ScZr2In (I4/mmm)
functional: r2SCAN+rVV10, with independent particles
film's extinction coefficient k at 248 nm: 2.06
film's refractive index n at 248 nm: 1.62

GdScO3 (#62)
functional: r2SCAN with the gap of HSE06, with independent particles
film's extinction coefficient k at 248 nm: 0.00
film's refractive index n at 248 nm: 2.27

Fe11Co5 (#123)
functional: r2SCAN, with independent particles
film's extinction coefficient k at 248 nm: 2.60
film's refractive index n at 248 nm: 1.10

ScHfSb (#129)
functional: r2SCAN, with independent particles
film's extinction coefficient k at 248 nm: 2.14
film's refractive index n at 248 nm: 2.21

orthorhombic perovskite PbRuO3 (#62)
functional: r2SCAN, with independent particles
film's extinction coefficient k at 248 nm: 1.26
film's refractive index n at 248 nm: 2.60

GdRu3B2 (#191)
functional: r2SCAN, with independent particles
film's extinction coefficient k at 248 nm: 2.18
film's refractive index n at 248 nm: 1.91

CuMgInTe3 (#8)
functional: r2SCAN with the gap of HSE06, with independent particles
film's extinction coefficient k at 248 nm: 1.82
film's refractive index n at 248 nm: 2.61

Sc4Ag3Ga (#123)
functional: r2SCAN, with independent particles
film's extinction coefficient k at 248 nm: 1.80
film's refractive index n at 248 nm: 2.09

Cu4FeGe2S7 (C2)
functional: r2SCAN with the gap of HSE06, with independent particles
film's extinction coefficient k at 248 nm: 1.11
film's refractive index n at 248 nm: 2.73

DyFeO3 (Pm-3m)
functional: r2SCAN+U with the gap of HSE06, with independent particles
film's extinction coefficient k at 248 nm: 0.12
film's refractive index n at 248 nm: 3.25

NiZnSb (#216)
functional: r2SCAN, with independent particles
film's extinction coefficient k at 248 nm: 2.52
film's refractive index n at 248 nm: 1.99

La2Mn2O3Se2 (#139)
functional: r2SCAN with the gap of HSE06, with independent particles
film's extinction coefficient k at 248 nm: 0.72
film's refractive index n at 248 nm: 2.81

LiSn2Te3 (Immm)
functional: r2SCAN+rVV10, with independent particles
film's extinction coefficient k at 248 nm: 1.96
film's refractive index n at 248 nm: 1.23

L12 Cu3Al
functional: r2SCAN, with independent particles
film's extinction coefficient k at 248 nm: 2.04
film's refractive index n at 248 nm: 1.67

alpha-Sr2CrO4 (#139)
functional: r2SCAN, with independent particles
film's extinction coefficient k at 248 nm: 0.65
film's refractive index n at 248 nm: 1.85

AgBiTe2 (#166)
functional: r2SCAN+rVV10, with independent particles
film's extinction coefficient k at 248 nm: 1.64
film's refractive index n at 248 nm: 0.51

Sr2GdBiO6 (#14)
functional: r2SCAN with the gap of HSE06, with independent particles
film's extinction coefficient k at 248 nm: 0.76
film's refractive index n at 248 nm: 1.92

HfIrZn (#62)
functional: r2SCAN, with independent particles
film's extinction coefficient k at 248 nm: 2.52
film's refractive index n at 248 nm: 2.04

SnVO4 (#65)
functional: r2SCAN with the gap of HSE06, with independent particles
film's extinction coefficient k at 248 nm: 0.67
film's refractive index n at 248 nm: 3.01

BiRuO4 (#14)
functional: r2SCAN with the gap of HSE06, with independent particles
film's extinction coefficient k at 248 nm: 1.13
film's refractive index n at 248 nm: 2.27

GeSiTe3 (#162)
functional: r2SCAN+rVV10, with independent particles
film's extinction coefficient k at 248 nm: 2.81
film's refractive index n at 248 nm: 2.00

Fe2Co5Ge (#55)
functional: r2SCAN, with independent particles
film's extinction coefficient k at 248 nm: 1.98
film's refractive index n at 248 nm: 1.51

NaNdFeWO6 (#4)
functional: r2SCAN+U with the gap of HSE06, with independent particles
film's extinction coefficient k at 248 nm: 0.48
film's refractive index n at 248 nm: 2.81

CaHgSn (#186)
functional: r2SCAN+rVV10, with independent particles
film's extinction coefficient k at 248 nm: 2.36
film's refractive index n at 248 nm: 1.08